Computed values

According to HISS, ZnPbP$_{2}$ (I$\bar{4}$2d) (ε$_{biax}$ = +2% in the (001) plane) has a calculated smallest direct gap of 0.814 eV, an energy relative to the unstrained cell of 6.265 meV/atom and a mean in-plane stress, positive in tension of 2.098 GPa.

At the HSE06 level, ScAlN$_{2}$ (Pmc2$_{1}$) (-0.75% strain applied along the [010] axis) shows a calculated smallest direct gap of 3.467 eV.